First-principles data

Calculations on Ca4N2BrI (R-3m) with GGA-PBEsol yield a θD^el of 371.3 K.